Calculated properties

| Formula | Space group | System | Functional | Result |
|---|---|---|---|---|
| Al$_{48}$TiGe$_{11}$O$_{96}$ | C2/m | - | HSE06 hybrid DFT | calculated band gap with spin-orbit coupling 4.67 eV |
| LaY$_{7}$V$_{8}$O$_{32}$ | I$\bar{4}$ | - | r²SCANh | density 4.88 g/cm³; energy above competing phases 29 meV/atom |
| Sn4(CO3)I6·H2O | P21/m | - | r²SCAN+rVV10 | energy of formation -0.86 eV per atom |
| Ba$_{4}$ZrTi$_{3}$O$_{12}$ | R3m | - | HSE06 hybrid DFT | energy of formation -3.28 eV per atom |
| (130) Pt$_{3}$Ge$_{2}$ surface | Cmcm | slab: large | r2SCAN meta-GGA | adsorption energy of CO by r2SCAN -1.359 eV |
| (110) Zr$_{2}$Pd$_{3}$Cd surface | P4mm | - | r2SCAN meta-GGA | work function 4.27 eV |
| TiMo | Cmmm | - | r2SCAN meta-GGA | volume 15.8 Å³ per atom |
| Ta5N6 | P63/mcm | (11-22) surface | r2SCAN meta-GGA | surface energy 2.21 J/m² |
| (0001) GeSb$_{2}$Se$_{4}$ surface | R$\bar{3}$m | slab: large | the study of adsorption in HSE06+D4 (starting from r²SCAN+rVV10's structures) | adsorption energy of CO by HSE06+D4 -0.11 eV |
| TiW$_{2}$Re | F$\bar{4}$3m | - | r2SCAN meta-GGA | density 16.22 g/cm³; energy above competing phases 35 meV/atom; cohesive energy 7.24 eV/atom; states at Fermi level 0.43 per eV per atom |
| cubic boron arsenide | F$\bar{4}$3m | - | HSE06 with spin-orbit coupling where it matters, at 300 K | density-of-states mass of the holes in HSE06 0.55 mₑ |
| Tl2HgSnTe4 | I-42m | - | HSE06 hybrid DFT | calculated band gap 0.76 eV |